Compound	Method	Remark	Thermochemical reaction threshold ΔE(0 K) [eV]
dissociative ionization of gaseous GeOCl into GeO + Cl⁺ + 2 e⁻ by electron impact	CCSD(T)//ωB97X-D3(BJ)	not checked against measurements	14.15